Calculated properties

bixbyite Y2O3(111) fluorinated to 3.1 bridge-bonded F atoms nm⁻², surface Y atom (bonded to 5 O, and to Cl of the adsorbate; 1.5 Å below the adsorbate-free surface's top heavy atom) beside reacted SiMe3Cl (split into C3H9Si (on O) and Cl (on Y)), adsorbate coverage of 0.52 per nm² by HSE06 ΔSCF on r2SCAN+rVV10 geometries (remark: its lab check passed, but had no case like this; its calibration, in a metal, may not carry over; other products may be lower; less sure for a transition metal in a compound) -> Y 3d5/2 binding energy (referenced to the vacuum level of the adsorbate-free surface, calibrated to one measured line) 161.22 eV